formula	space group	system	method	result
ordered Hg₀.₂Cd₀.₈Te	R3m	hole transport	HSE06 with spin–orbit coupling	thermopower S with 1e+21 carriers/cm³ at 300 K 25 uV/K
LaMgB3O7	Cmme	holes	HSE06 with spin–orbit coupling	thermopower S with 1e+18 carriers/cm³ at 300 K 726 uV/K; thermopower S with 1e+19 carriers/cm³ at 300 K 528 uV/K; thermopower S with 1e+20 carriers/cm³ at 300 K 333 uV/K; thermopower S with 1e+21 carriers/cm³ at 300 K 158 uV/K